First-principles data

## Hf2ZrSe4Te2 (space group P3m1), at 1 GPa
HSE06 results
average DOS within approximately ±0.2 eV of the Fermi level: 0.095 states/eV per atom

## triclinic MgBeSn2P2As2 (space group No. 1), biaxial ε_∥ = +1%, (001) plane
r2SCAN results
calculated band-gap energy: 1.09 eV

## tetragonal Y3O4I (space group No. 123)
PBEsol results
C13: 22.07 GPa
C33: 81.41 GPa
C44: 6.47 GPa
Poisson's ratio (Voigt–Reuss–Hill average): 0.317

## cubic IrAg7 (space group No. 225)
PBEsol results
formation energy per atom: 0.17 eV atom⁻¹

## trigonal TaSi2C3 (space group No. 156)
PBEsol results
bulk modulus: 214 GPa

## orthorhombic bromosilane (space group No. 36)
TASK results
calculated smallest direct gap: 7.047 eV

## Al2WMo (space group Fm-3m)
HSE06 results
average DOS within approximately ±0.2 eV of the Fermi level: 1.010 states/eV per atom
average Fermi velocity: 4.912 10⁵ m/s

## NbZr2SiC4 (space group P3m1)
optB88-vdW results
average DOS within approximately ±0.2 eV of the Fermi level: 0.385 states/eV per atom

## orthorhombic SnHf2SiO8 (space group No. 65)
PBEsol results
zero-frequency electronic refractive index (directional average): 2.117

## orthorhombic niobium (space group No. 70), 9 GPa
r2SCAN results
average DOS within approximately ±0.2 eV of the Fermi level: 1.015 states/eV per atom
average Fermi velocity: 6.052 10⁵ m/s

## tetragonal AgCuIn (space group No. 107), biaxial ε_∥ = -3%, (100) plane
HSE06 results
average DOS within approximately ±0.2 eV of the Fermi level: 0.216 states/eV per atom
average Fermi velocity: 13.29 10⁵ m/s
strain energy E_s: 7.634 meV atom⁻¹
half-trace of the in-plane stress tensor (compression negative): -1.977 GPa

## Ba2AuO2Br (space group R-3m)
PBEsol results
static ε_r: 9.0

## orthorhombic MgCd3Se2Te2 (space group No. 35)
LDA results
V/N: 29.7 Å³ per atom

## orthorhombic NbTaV (space group No. 74)
HSE06 results
V/N: 16.8 Å³ per atom

## antiperovskite Sc3TlC
PBEsol results
V/N: 18.3 Å³ per atom

## hexagonal Rh4CuAl5 (space group No. 187), in the unit cell of Ag4CuAl5
r2SCAN+SOC results
calculated band-gap energy: 0.00 eV